Computed values

Within ωB97M-V//ωB97X-D3(BJ), the gas-phase dissociation B(allyl)Cl2⁻ → B(allyl)Cl + Cl⁻ (remark: not checked against measurements) is found to have an energy of dissociation at 0 K of 1.32 eV.

the gas-phase reaction Zr(nPr)(OMe)3 → ZrH(OMe)3 + propene was studied in ωB97M(2)//PBE0-D3(BJ) (remark: not checked against measurements), where its reaction enthalpy change, ΔH_rxn (298 K) equals 106.4 kJ mol⁻¹.

Br on O's site in alpha-Al2O3 (R-3c) (charge +1, no free-carrier scattering, averaged over directions) was studied in r2SCAN + T-matrix and Boltzmann transport (remark: this method missed its lab check on dopants that give free carriers; the defect's scattering is probably a little low), where its threshold defect concentration (10% decrease in lattice thermal conductivity κ_lat, 300 K) equals 2.4e+19 cm^-3 and its threshold defect concentration (50% decrease in lattice thermal conductivity κ_lat, 300 K) equals 3.9e+20 cm^-3.

Within B2GP-PLYP-D3(BJ)//ωB97X-D3(BJ), the gas-phase ion-pair formation e⁻ + GaMe(NMe2)2 → Ga(NMe2)2⁺ + CH3⁻ + e⁻ (remark: not checked against measurements) is found to have a 0 K thermochemical threshold energy of 9.42 eV.

Within LAK, ScCoB4 (Pbam) (r2SCAN structure, axes c < a < b) is found to have a ballistic conductance per unit area across the (111) plane of 0.378 ×10¹⁵ S/m².

electron-impact ion-pair formation from gas-phase HfOF giving HfF⁺ and O⁻ was studied in PBE0-D3(BJ)//ωB97X-D3(BJ) (remark: not checked against measurements), where its 0 K thermochemical threshold energy equals 13.05 eV.

Within transition-state theory on rev-vdW-DF2//r2SCAN+rVV10, the reaction HfCl4 → HfCl3* + Cl* at a full inhibitor layer of iodoethane (bound by EtI → C2H4* + I* + ½ H2; 2.7 per nm²), less one molecule per cell, on clean W(110) (1.48 nm² surface unit cell, gas-phase pressure of 10 Pa) (remark: not checked against measurements; a lower path may exist; from a constrained structure, not a true saddle; the inhibitors move aside, over an unknown barrier; the reference layer relaxed to a lower form; the top may be a constrained point on the way into the layer; with estimated vibrations) is found to have a log10 of the rate constant from the adsorbed state in s⁻¹ at 250 °C of 1.7.

Within ωB97X-D3(BJ), the gas-phase reaction CoCp(CO) + Si(NH2)4 → CoH(NHSi(NH2)3)Cp(CO) (second reactant: a molecular model of an amino group; surface modeled: silicon nitride) is found to have a Co partial charge in the first reactant (Hirshfeld scheme) of 0.15 e, a d(H–N) of the reacting bond in the second reactant of 1.01 Å and a Mayer bond order of the reacting H-N bond in the second reactant of 0.95.

Within CCSD(T)//PBE0-D3(BJ), the gas-phase reaction SnMe3Br → SnMe2Br + Me is found to have an enthalpy of bond dissociation at 298 K of 290.2 kJ mol⁻¹.

cubic AlRu (Pm-3m, #221) (under uniaxial compression along [100], all other stress components relaxed) was studied in DFT (r2SCAN), where its frequency of the softest non-translational phonon mode in a small supercell under 14% compressive strain (negative values denote imaginary modes) equals 2.55 THz and its frequency of the softest non-translational phonon mode in a small supercell under 16% compressive strain (negative values denote imaginary modes) equals 1.94 THz.

Within optB88-vdW//rev-vdW-DF2, the reaction Ru(tmm)(CO)3* → Ru(CO)3* + tmm* on Ru(0001) precovered with 7.5 NH per nm² (1.59 nm² cell, tmm: trimethylenemethane) (remark: the same calculation in rev-vdW-DF2 missed its lab check on clean surfaces' barriers; the barrier may be too high, as the path starts above the reactants' lowest state; DFT didn't follow the whole path) is found to have an activation energy from the adsorbed reactant of 1.52 eV and a transition-state energy referenced to the vapor-phase reactant of -0.87 eV.

Within DFT (r2SCAN), an O atom (bonded to 2 Ga and 1 Zn; 3.07 Å from the defect) (the lower in shift of 2 such) at an O vacancy holding one H (charge +1; as H on metal; the missing O was bonded to 1 In and 2 Ga; nearest metals Ga at 1.8 Å, In at 2.2 Å, Ga at 2.9 Å, Ga at 3.4 Å and Ga at 3.6 Å) in a-InGaZnO (In:Ga:Zn = 2:3:1) (remark: not checked against measurements; a learned potential made the glass; includes a lasting rearrangement of the glass; without the cell's charged background, about 0.2 eV higher per unit of positive charge; with the core hole its sign may differ) is found to have an initial-state O 1s core-level binding energy shift relative to the O average in the defect-free film of -0.42 eV and an initial-state contribution to the O 1s binding energy shift, referenced to the same atom with no defect present of -0.06 eV.